Computed values

Crystal; Space group; Method; V/N [Å^3/atom]
In3Zr10Sb3; P-62m; r²SCAN; 22.7
Ti3Ni3Te2O16; Cm; r2SCAN+U; 11.5
Sr3CuSn3; C2/m; r²SCAN; 30.4
Mo2CeTlO8; P-3m1; r2SCAN+U; 20.6